Compound & Symmetry & Method & Remark & E$_{mix}$ (ref. Ba$_2$CaB$_2$O$_6$ and Sr$_2$CaB$_2$O$_6$, both C2/m) [meV per atom] \\
\hline
BaSrCaB$_2$O$_6$ & Cm & WC & doubtful: it includes the strain energy of another functional's geometry & 10.23 \\